First-principles data

LDA predicts that MgCoO2 in No. 156 (remark: not the ground state) has a largest spin moment on one atom of 2.344 μB.
PW91 gives BaAu2O4 in No. 88 a formation energy of -1.2 eV per atom.
PBE gives InAlO3 in R32 (-0.75% biaxial strain in the (11-20) plane) a calculated smallest direct gap of 2.631 eV.
Experimentally, HNiO2 (phase not stated) has an optical gap of 1.75 eV (approximate, n-type, charged electrode material, optical absorption). r2SCAN+rVV10 gives HNiO2 in C2/m a calculated band gap of 0.0 eV.
LDA predicts that GaAl5P6 in No. 8 (uniaxial strain ε = -2.4% along [010]) has a hole mass (harmonic mean over directions) of 0.306 m_e.
MACE-MPA-0 (machine-learned potential) gives K2TaNbO6 in No. 123 (under 5 GPa) a volume of 13 Å³ per atom.
In experiments on unstrained MgO (Fm-3m), the Debye temperature is 940 K. In experiments on unstrained MgO (periclase, Fm-3m), the longitudinal speed of sound is 9.68 km/s (298 K, isotropic average from elastic moduli). In experiments on unstrained MgO (rock salt, Fm-3m), the Poisson's ratio is 0.182 (298 K, Hill average of single-crystal elastic constants, ultrasonic pulse) and the transverse speed of sound is 6.039 km/s (293 K, Hill average of single-crystal constants, resonance). PBEsol+U gives MgO in F-43m (on the lattice of ZnO) a Poisson's ratio (Hill average) of 0.332, a longitudinal speed of sound in a polycrystal of 8.038 km/s, a transverse speed of sound in a polycrystal of 4.032 km/s and an elastic Debye temperature of 589.0 K.
PBEsol predicts that Mg3Cd5 in No. 156 (uniaxial strain ε = +3% along [1-100]) has a lattice constant a of 3.213 Å, a lattice constant c of 19.33 Å, a density of 6.201 g/cm³, a mean distance to the nearest neighbour of 3.010 Å, a shortest distance from Cd to its first shell of neighbours of 3.005 Å and a longest distance from Cd to its first shell of neighbours of 3.213 Å.
SevenNet-l3i5 (machine-learned potential) gives Pb3ZrTi2O9 in No. 6 a lowest optical phonon at the zone centre (negative if imaginary) of 41.53 cm⁻¹.
LDA predicts that a 2D slab of GeSb2SeTe3 (uniaxial strain ε_xx = -1%, x ∥ shortest lattice vector) has an energy relative to the unstrained cell of 0.697 meV/atom and a uniaxial stress, positive in tension of -1.043 N/m.
LDA predicts that Cs2In2Br3F3 in R3m has an electron effective mass of 0.59 electron masses.
PBE+D3(BJ) predicts that lead(IV) fluoride (PbF4) in No. 139 has a calculated band gap of 1.9 eV.